* MgAlGe in Pnma, (210) surface: r2SCAN γ_surf 0.59 J/m^2
* Al1 O3 Ti6 in P6₃/mmc, hexagonal, (10-17) surface plane: r2SCAN γ_surf 2.10 J/m^2
* ScTi2Tc4 in R-3m, (10-11) surface: r2SCAN γ_surf 2.76 J/m^2
* Hf1 Nb1 Sb1 Se1 Si2 in P4/nmm, tetragonal, (001) surface plane: r2SCAN γ_surf 0.22 J/m^2
* Al1 Ca3 S8 Sc1 Si1 in Pc, monoclinic, (110) surface plane: r2SCAN γ_surf 0.67 J/m^2
* Ba1 Cu1 Si1 in Pnma, orthorhombic, (001) surface plane: r2SCAN γ_surf 0.72 J/m^2
* Ga4 Pd1 Rh2 in P4/mmm, tetragonal, (100) surface plane, a different cut: r²SCAN+rVV10 γ_surf 1.30 J/m^2
* BaPdPtIn2 in P4/nmm, (100) surface: r2SCAN γ_surf 0.79 J/m^2
* C1 Mo1 N2 Nb2 in Amm2, orthorhombic, (001) surface plane: r2SCAN γ_surf 2.58 J/m^2
* O9 Ru2 Sr3 in R-3m, rhombohedral, (01-15) surface plane: r2SCAN γ_surf 0.56 J/m^2
* BaRh2P4 in I4/mmm, (321) surface: r2SCAN γ_surf 0.73 J/m^2
* Ca3PbSe4 in I4/mmm, (100) surface: r²SCAN+rVV10 γ_surf 0.49 J/m^2
* Pd4 Sb1 in I4/m, tetragonal, (121) surface plane: r2SCAN γ_surf 1.15 J/m^2
* Bi1 Co3 Sn2 Ta1 Ti1 V1 in Cm, monoclinic, (010) surface plane, spin-restricted: PBEsol γ_surf 2.10 J/m^2
* BaCaMgMoO6 in R3, (10-17) surface: r2SCAN γ_surf 1.13 J/m^2
* Li2Hf6Os5Cu2Sb6 in C2, (31-1) surface: r2SCAN (remark: may be polar) γ_surf 1.61 J/m^2
* B1 Cu3 Se3 in Pnma, orthorhombic, (011) surface plane: r²SCAN+rVV10 γ_surf 0.48 J/m^2
* P2 Ru3 Si1 Zr3 in P-62m, hexagonal, (11-20) surface plane: r2SCAN γ_surf 2.37 J/m^2
* Pt12 Th1 in Immm, orthorhombic, (010) surface plane: r2SCAN γ_surf 1.55 J/m^2
* Nd2 Ni2 S1 in R-3m, rhombohedral, (01-18) surface plane: r2SCAN γ_surf 1.15 J/m^2
* Al1 Ni2 O4 in Fd-3m, cubic, (310) surface plane: r2SCAN γ_surf 1.54 J/m^2
* S1 Te3 Ti2 in P-3m1, trigonal, (0001) surface plane: r²SCAN+rVV10 γ_surf 0.16 J/m^2
* Fe4 P4 Re3 W1 in Pmc2₁, orthorhombic, (210) surface plane, spin-restricted: r2SCAN γ_surf 2.82 J/m^2
* Ge1 H2 Si4 in P-3m1, trigonal, (10-18) surface plane: r²SCAN+D4 (remark: may be polar) γ_surf 1.00 J/m^2
* half-Heusler ZrNiGe in F-43m, cubic, (111) surface plane, spin-restricted: r²SCAN+rVV10 γ_surf 2.32 J/m^2
* Co1 Ni3 Te8 in P-3m1, trigonal, (0001) surface plane, spin-restricted: r2SCAN γ_surf 0.13 J/m^2
* Ba4 Cr1 Mn4 O32 S7 in P3, trigonal, (01-11) surface plane: r²SCAN+U γ_surf 0.48 J/m^2
* Al2 Ca3 Hf2 O12 Si1 in I4₁/acd, tetragonal, (100) surface plane: r2SCAN (remark: may be polar) γ_surf 1.79 J/m^2
* B1 Co1 Re1 in Pnma, orthorhombic, (013) surface plane, spin-restricted: r2SCAN γ_surf 3.12 J/m^2
* Bi1 Li2 Nb1 O6 in R3, rhombohedral, (2-1-16) surface plane: r2SCAN (remark: may be polar) γ_surf 1.02 J/m^2
* Ag35 La1 in P4/mmm, tetragonal, (001) surface plane: r2SCAN γ_surf 0.93 J/m^2
* full-Heusler Fe₂TaAl, (210) surface plane, spin-restricted: r2SCAN γ_surf 3.61 J/m^2